RPBE//r2SCAN+rVV10 gives the reaction Zn* + NH3(g) → Zn(NH3)* at a top Zn atom (originally bonded to 5 F) on ZnF$_2$ (110) (in-plane supercell area: 1.65 nm2) (remark: not checked against measurements) an energy change on ligand uptake of -0.96 eV.
r2SCAN+rVV10 on rev-vdW-DF2 geometries gives an ordered monolayer of the phosphonic acid C18H39O3P (R-PO(OH)2 → RPO3H* + ½ H2, R = octadecyl) on adsorbate-free Ag(111) surface (remark: not checked against measurements; a small difference, which magnifies errors) an incremental reaction energy per added molecule (3.47 → 3.97 nm⁻², negative if exothermic) of -3.4 eV and an incremental reaction energy per added molecule (3.97 → 4.63 nm⁻², negative if exothermic) of -2.6 eV.
ωB97M-V/C-PCM//B3LYP-D4 predicts that the wet chemical oxidation of the Ge-Si bond in SiGe (cluster model Ge(SiH$_3$)(OH)$_2$-SiH$_3$) by HO$_2$⁻ in water (explicit solvation by 3 extra H2O, etchant conc. 1 M, nonconcerted oxidation, alternate mechanism to the lowest found) (remark: this method missed its lab check; ωB97M-V's barriers for Ge and SiGe are far above those from measured etch rates) has an effective activation Gibbs energy at 25 °C (maximum rise above the lowest preceding minimum, reactants included) of 19.1 kJ/mol.
RPBE//rev-vdW-DF2 predicts that the reaction AlH2(hfac)* → AlH(hfac)* + H* on Ru(0001) (hfac: hexafluoroacetylacetonate) has a transition-state energy relative to the adsorbed reactant of 0.00 eV and an E$_{TS}$ − E(gas-phase reactant) of -1.32 eV.